clean (-111) face of HfO2 in the monoclinic phase, surface Hf atom (bonded to 6 O, and to Cl of the adsorbate; 1.4 Å below the adsorbate-free surface's top heavy atom) beside intact adsorbed Cl2, coverage 0.76 per nm²; r2SCAN ΔSCF on r2SCAN+rVV10 geometries (remark: its lab check passed, but had no case like this; at best metastable, as a reacted form is lower; less sure for a transition metal in a compound); core-level Hf 4f7/2 binding-energy shift (relative to the substrate's own line): 0.06 eV; initial-state part of the Hf 4f7/2 shift (relative to the substrate's own line): 0.01 eV; final-state (screening) part of the Hf 4f7/2 shift (relative to the substrate's own line): 0.05 eV